| Crystal | Case | Method | Remark | Result |
|---|---|---|---|---|
| reaction MoO2(acac)2* → MoO2(acac)* + acac* on Mo(110) precovered with 4.6 H per nm² | 1.75 nm² cell, acac: acetylacetonate | rev-vdW-DF2 | this method missed its lab check on clean surfaces' barriers; an adsorbed state may be short-lived; the barrier may be too high, as the path starts above the reactants' lowest state; only an estimate, as no saddle converged; further bonds break past the saddle | activation barrier from the adsorbed reactant 1.05 eV |
| α-aluminum(III) oxide | C_{O}–Ge_{Al}, charge +1, spin 1, about C1 symmetry, nucleus: Ge with 1 C at 1.86 Å and 5 O at 1.86 to 2.03 Å, part of the defect, 1.86 Å from the atom with the most spin | DD-PBE0 on HSE06 geometries | - | quadrupole coupling eQVzz/h of ⁷³Ge 73.8 MHz; net spin on the atom (in its Voronoi cell) 0.005 electrons |
| N_O in amorphous In-Ga-Zn-O (In:Ga:Zn = 1:4:1) | at an O site originally bonded to Ga at 1.85 Å, Ga at 1.91 Å, Ga at 2.01 Å | HSE06 (relaxed in HSE06) | a learned potential made the glass; not checked against measurements, and a related check on crystals missed; the RPA puts such levels lower in energy; one site in one model; includes a lasting rearrangement of the glass | transition level below conduction band (+1/-1) 0.80 eV |
| (001) facet of monoclinic-phase HfO2, fluorinated to 7.6 bridging F per nm² | surface Hf atom (bonded to 5 O and 2 F, and to F of the adsorbate; 1.3 Å below the adsorbate-free surface's top heavy atom) beside reacted NF3 (split into NO (with O from the slab, with no bond to the surface) and 3 × F (on Hf)), coverage 0.95 per nm² | r2SCAN ΔSCF on r2SCAN+rVV10 geometries | its lab check passed, but had no case like this; one of several forms of this termination; the surface is metastable, as it has a lower form; other products may be lower; less sure for a transition metal in a compound | core-level Hf 4f7/2 binding-energy shift (relative to the substrate's own line) 0.48 eV; initial-state part of the Hf 4f7/2 shift (relative to the substrate's own line) 0.22 eV; final-state (screening) part of the Hf 4f7/2 shift (relative to the substrate's own line) 0.26 eV |